Calculated properties

| crystal | symmetry | case | theory | remark | result |
|---|---|---|---|---|---|
| zinc-blende GaP | - | Ag$_{\mathrm{i}}$ migration, +1 charge state | HSE | - | migration barrier for 3D percolation 0.40 eV |
| zinc-blende InP | - | interstitial vanadium diffusion, +2 charge state, unpaired electrons: 3 | r²SCAN | - | migration energy E$_m$ for 3D transport 1.02 eV |
| rock-salt MgO | - | H$_{\mathrm{i}}$ migration, -1 charge state | RPA+ on HSE06's orbitals | this method missed its lab check | migration energy E$_m$ for 3D transport 0.89 eV |
| Si3N4 | - | Sn migration by the interstitial mechanism, β-phase, charge 0 | HSE | this method missed its lab check | ΔE$_m$ ([0 0 1] direction) 0.10 eV |
| β-NaFeO2-type MgSiN$_2$ | - | Mg vacancy (V$_{\mathrm{Mg}}$) diffusion, ion charge: 2, path: the easiest | HSE06 on a learned potential's paths | - | E$_m$ 0.58 eV |
| zinc-blende ZnS | - | Hf$_{\mathrm{i}}$ migration, +2 charge state | HSE | this method missed its lab check | migration energy E$_m$ for 3D transport 0.72 eV |
| corundum Al$_2$O$_3$ | - | Zr$_{\mathrm{i}}$ migration, +4 charge state | HSE | 2 of the search's elastic bands or relaxations gave no result, which could hide a lower path; r2SCAN's value in the smaller cell, where this and the later corrections are taken, differs from the larger cell's by 0.26 eV; this method missed its lab check | migration energy E$_m$ for 3D transport 4.19 eV |
| anatase TiO$_2$ | - | Cu$_{\mathrm{i}}$ migration, +1 charge state | CCSD(T) embedded in RPA+ | this method missed its lab check | migration energy E$_m$ for 3D transport 0.68 eV |
| wurtzite ZnO | - | diffusion of the S$_{\mathrm{O}}$-V$_{\mathrm{O}}$ complex, +2 charge state | HSE | this method missed its lab check | diffusion barrier in the (0 0 1) plane 1.62 eV |
| rock-salt KF | - | K vacancy (V$_{\mathrm{K}}$) diffusion, -1 charge state | CCSD(T) embedded in RPA+ | - | E$_{mig}$ for a single NN jump of 3.76 Å 0.77 eV |
| GaSb | - | Mn migration by the interstitial mechanism, zinc-blende, charge +1, unpaired electrons: 4 | r²SCAN | - | migration energy E$_m$ for 3D transport 0.19 eV |
| BN | P63/mmc | Cl migration by the interstitial mechanism, hexagonal, charge -1 | HSE | - | migration energy in the (0 0 1) plane 0.27 eV |
| rhombohedral AlLaO$_3$ | - | diffusion of the N$_{\mathrm{O}}$-V$_{\mathrm{O}}$ complex, +1 charge state | CCSD(T) embedded in RPA+ | this method missed its lab check | migration energy E$_m$ for 3D transport 1.38 eV |
| α-quartz SiO$_2$ | - | Au$_{\mathrm{i}}$ migration, -1 charge state | HSE | - | barrier to migration in the [0 0 1] direction 0.41 eV |
| bulk 2H-WSe$_2$ | - | O$_{\mathrm{i}}$ migration, neutral | r²SCAN | - | migration energy in the (0 0 1) plane 1.85 eV; upper bound on the 3D migration barrier 2.55 eV |
| Co7NiSi16 | Fm-3m | Si migration by the interstitial mechanism, path: the easiest | r2SCAN on a learned potential's paths | - | E$_m$ 1.91 eV |
| garnet Al$_5$Y$_3$O$_{12}$ | - | N$_{\mathrm{i}}$ migration, -1 charge state | HSE | - | barrier to migration in the [1 1 $\bar{1}$] direction 1.08 eV |
| 3C-SiC | - | Mn$_{\mathrm{i}}$ migration, +2 charge state, unpaired electrons: 5 | HSE | this method missed its lab check | migration energy E$_m$ for 3D transport 2.53 eV |
| rock-salt SrO | - | Sr vacancy (V$_{\mathrm{Sr}}$) diffusion, -2 charge state | HSE | not checked against measurements | E$_{mig}$ for a single NN jump of 3.65 Å 1.74 eV |
| HfSiO4 | I41/amd | Al migration by the interstitial mechanism, zircon-type, charge +1 | HSE | - | migration barrier for 3D percolation 1.82 eV |
| CdSiP$_2$ chalcopyrite | - | Cd vacancy (V$_{\mathrm{Cd}}$) diffusion, ion charge: 2, path: the easiest | HSE06 on a learned potential's paths | - | E$_m$ 0.77 eV |
| BAs | - | Na migration by the interstitial mechanism, zinc-blende, charge +1 | RPA+ on HSE06's orbitals | this method missed its lab check | migration energy E$_m$ for 3D transport 1.99 eV |
| InGaZnO4 | - | Ag migration by the interstitial mechanism, ordered crystalline, charge +1 | RPA+ on HSE06's orbitals | this method missed its lab check | ΔE$_m$ ([0 1 0] direction) 0.36 eV |
| fcc Ag | - | diffusion of the W$_{\mathrm{Ag}}$-V$_{\mathrm{Ag}}$ complex | r²SCAN | The lowest form has the vacancy as far from the guest as the definition allows, so they may repel, and be kept together only by the definition | migration barrier for 3D percolation 1.07 eV; highest transition-state energy among solute hops 1.07 eV; Q (diffusion) 1.89 eV; vacancy formation energy (E$_{vf}$) 0.86 eV; vacancy–solute binding energy (positive values indicate attraction) 0.04 eV |